Calculated properties

Ca2 Ge4 Pd1 Pt1 in Amm2 by DFT-r2SCAN -> shear modulus 29.1 GPa, Young's modulus 76.8 GPa, Poisson ratio 0.32, density 7.23 g/cm³, hydrostatic bulk modulus 61.0 GPa, universal anisotropy index 1.7
Ba3 In2 O5 Se1 in P4/mmm by DFT-r2SCAN -> shear modulus 38.0 GPa, Young's modulus 98.5 GPa, Poisson ratio 0.30, density 6.37 g/cm³, hydrostatic bulk modulus 75.7 GPa, universal anisotropy index 0.67
In6 La1 Y1 in P4/mmm by DFT-r2SCAN -> shear modulus 29.2 GPa, Young's modulus 75.0 GPa, Poisson ratio 0.28, density 7.37 g/cm³, hydrostatic bulk modulus 57.5 GPa, universal anisotropy index 0.03
Ti6In2Si in P-62m by DFT-r2SCAN -> shear modulus 50.7 GPa, Young's modulus 131 GPa, Poisson ratio 0.29, density 5.56 g/cm³, hydrostatic bulk modulus 104 GPa, universal anisotropy index 0.34
Ca2Mg3Rh2 in C2/m by DFT-r2SCAN -> shear modulus 27.0 GPa, Young's modulus 69.5 GPa, Poisson ratio 0.29, density 3.91 g/cm³, hydrostatic bulk modulus 54.2 GPa, universal anisotropy index 0.64
Cs1 O12 P3 Th2 in C2/c by DFT-r2SCAN -> shear modulus 46.9 GPa, Young's modulus 121 GPa, Poisson ratio 0.29, density 5.84 g/cm³, hydrostatic bulk modulus 96.6 GPa, universal anisotropy index 0.57; vs measured: Cs1 O12 P3 Th2 (monoclinic, Cc): density 6.014 g/cm³ (X-ray diffraction)
Ti3Mo2Ga in P4/mmm by DFT-r2SCAN -> shear modulus 38.1 GPa, Young's modulus 106 GPa, Poisson ratio 0.39, density 7.10 g/cm³, hydrostatic bulk modulus 157 GPa, universal anisotropy index 1.6
Ca2 Ga1 Pt3 in R-3m by DFT-r2SCAN -> shear modulus 52.8 GPa, Young's modulus 139 GPa, Poisson ratio 0.32, density 11 g/cm³, hydrostatic bulk modulus 127 GPa, universal anisotropy index 0.98
NiAu4Zn2 in I4/mmm by DFT-r2SCAN -> shear modulus 45.2 GPa, Young's modulus 122 GPa, Poisson ratio 0.35, density 14.1 g/cm³, hydrostatic bulk modulus 136 GPa, universal anisotropy index 0.52
In1 Nb6 S8 in P-3 by DFT-r2SCAN -> shear modulus 63.0 GPa, Young's modulus 156 GPa, Poisson ratio 0.24, density 5.60 g/cm³, hydrostatic bulk modulus 96.5 GPa, universal anisotropy index 0.17
Ga2 S3 Se1 Zn1 in P1 by DFT-r2SCAN -> shear modulus 30.7 GPa, Young's modulus 76.3 GPa, Poisson ratio 0.24, density 4.14 g/cm³, hydrostatic bulk modulus 49.4 GPa, universal anisotropy index 0.93
SmPd2Si in Pnma by DFT-r2SCAN -> shear modulus 46.1 GPa, Young's modulus 124 GPa, Poisson ratio 0.34, density 8.99 g/cm³, hydrostatic bulk modulus 129 GPa, universal anisotropy index 0.18
Mn17S18 in R-3m by DFT-r2SCAN -> shear modulus 25.8 GPa, Young's modulus 69.3 GPa, Poisson ratio 0.34, density 4.18 g/cm³, hydrostatic bulk modulus 73.1 GPa, universal anisotropy index 1.5
Al5 Mn1 in P6<sub>3</sub>22 by DFT-r2SCAN -> shear modulus 65.3 GPa, Young's modulus 155 GPa, Poisson ratio 0.19, density 3.52 g/cm³, hydrostatic bulk modulus 82.3 GPa, universal anisotropy index 0.00
Sb2AsS2 in C2/m by r²SCAN+rVV10 -> shear modulus 22.4 GPa, Young's modulus 54.9 GPa, Poisson ratio 0.23, density 5.18 g/cm³, hydrostatic bulk modulus 31.1 GPa, universal anisotropy index 1.4; vs measured: density 5.21 g/cm³ (pääkkönenite, X-ray density)
Ni4 Pd1 Pt1 in C2/m by DFT-r2SCAN -> shear modulus 81.9 GPa, Young's modulus 217 GPa, Poisson ratio 0.33, density 12.1 g/cm³, hydrostatic bulk modulus 208 GPa, universal anisotropy index 0.83